Q: What does vdW-DF2 give for Hf(NEtMe)4 adsorbed on bare Ta(110) (0.81 intact molecules per nm²)?
A: The shortest bond from adsorbate N to surface Ta is 2.40 Å.